DFT results

Within r2SCAN+D3(BJ)-ATM, MgLaLuSiO6 (R3, No. 146) (remark: doubtful: it includes the strain energy of another functional's geometry) is found to have a mixing enthalpy with respect to R-3 MgLa2SiO6 and R-3 MgLu2SiO6 of 26.96 meV atom⁻¹.